{"formula": "Si₅GeN₈", "sg": "Cc, #9", "case": "-1.6% strain applied along the [100] axis", "xc": "DFT (r2SCAN)", "calculated min. direct gap [eV]": 4.968}
{"formula": "Ba₂ZrPbO₆", "sg": "P4/mmm, #123", "xc": "hybrid DFT (HSE06)", "calculated min. direct gap [eV]": 3.333}
{"formula": "germanium carbide (GeC)", "sg": "P3m1, #156", "case": "-1.5% equibiaxial strain in (0001)", "xc": "HSE06@PBE", "calculated min. direct gap [eV]": 4.310}
{"formula": "Sc₂TaNbO₈", "sg": "P2, #3", "case": "uniaxially strained by +2.4% along [100], zero transverse strain", "xc": "TPSS", "calculated min. direct gap [eV]": 3.673}
{"formula": "InAlO3", "sg": "R3c", "xc": "WC", "calculated min. direct gap [eV]": 2.220}
{"formula": "lanthanum dititanate (La₂Ti₂O₇)", "sg": "Fd3̄m, #227", "case": "at the lattice parameters of La₂Zr₂O₇", "xc": "DFT (PBEsol)", "calculated min. direct gap [eV]": 2.621, "experimental value": "unstrained La2Ti2O7 (monoclinic perovskite, P21): band gap = 3.8 eV"}
{"formula": "pyrochlore Y₂Mn₂O₇", "case": "antiferromagnetic order between adjacent (001) planes", "xc": "hybrid DFT (HSE06)", "calculated min. direct gap [eV]": 2.842, "largest single-site spin moment (m_max) [Bohr magnetons]": 2.976}
{"formula": "BaAl2ZrO6", "sg": "I-42m", "xc": "HSE06@PBE", "calculated min. direct gap [eV]": 4.749}
{"formula": "GeSi₂O₆", "sg": "C222, #21", "case": "under an applied pressure of 12 GPa", "xc": "GW (G₀W₀@PBE)", "calculated min. direct gap [eV]": 7.910}
{"formula": "GaAlBN₃", "sg": "C222₁, #20", "xc": "HSE06@PBE", "calculated min. direct gap [eV]": 4.706}
{"formula": "Rb₄PdPtC₄", "sg": "C2/m, #12", "case": "strained +3% in shear between [010] and [100]", "xc": "HSE06@PBE", "calculated min. direct gap [eV]": 2.187}
{"formula": "Zn2STe", "sg": "R3m", "xc": "DFT (PBE)", "calculated min. direct gap [eV]": 0.285}
{"formula": "Ga₂AsBr", "sg": "R3m, #160", "case": "+1% equibiaxial strain in (0001)", "xc": "PBE0@PBE", "remark": "doubtful: the step to a band edge, which was taken from another method's bands, may not hold here", "calculated min. direct gap [eV]": 2.353}
{"formula": "GaBNP", "sg": "P3m1", "xc": "hybrid DFT (HSE06)", "calculated min. direct gap [eV]": 1.345}
{"formula": "lithium bismuthate (LiBiO₃)", "sg": "R3̄c, #167", "case": "at the lattice parameters of LiNbO₃", "xc": "DFT (PBE)", "calculated min. direct gap [eV]": 1.357, "experimental value": "unstrained LiBiO3 (Pccn): optical gap = 1.7 eV (diffuse reflectance)"}
{"formula": "defect chalcopyrite zinc gallium sulfide", "sg": "I4̄, #82", "case": "-2% equibiaxial strain in (001)", "xc": "DFT (PBE)", "calculated min. direct gap [eV]": 2.291}
{"formula": "RbYOTe", "sg": "Pmm2, #25", "case": "-0.75% equibiaxial strain in (001)", "xc": "hybrid DFT (HSE06)", "calculated min. direct gap [eV]": 0.855}
{"formula": "BaPbSn₂S₄", "sg": "C2/m, #12", "case": "+1.5% equibiaxial strain in (010)", "xc": "DFT-LDA", "calculated min. direct gap [eV]": 0.955}
{"formula": "ScAlN₂", "sg": "P3m1, #156", "xc": "GW (G₀W₀@PBE)", "calculated min. direct gap [eV]": 4.365}
{"formula": "tungstic oxide (WO₃)", "sg": "Pm3̄m, #221", "case": "-0.75% equibiaxial strain in (001)", "xc": "rSCAN", "calculated min. direct gap [eV]": 1.648, "experimental value": "unstrained WO3 (P21/c): smallest direct gap = 3.5 eV (direct optical gap, photoelectrochemical)"}
{"formula": "brookite TiO2", "sg": "Pbca", "case": "+1% biaxial strain in the (001) plane", "xc": "DFT (PBEsol)", "calculated min. direct gap [eV]": 2.329, "experimental value": "unstrained TiO2 (brookite, Pbca): band gap = 3.2 eV"}
{"formula": "W₂S₃Se", "sg": "P3m1, #156", "xc": "GW (G₀W₀@PBEsol)", "calculated min. direct gap [eV]": 1.903}
{"formula": "MgSnS₂", "case": "isolated sheet, +4% uniaxial strain along the shortest lattice vector", "xc": "HSE06@PBE", "calculated min. direct gap [eV]": 2.420}
{"formula": "lithium metaplumbate (Li₂PbO₃)", "sg": "Cmc2₁, #36", "xc": "DFT-LDA", "calculated min. direct gap [eV]": 1.080}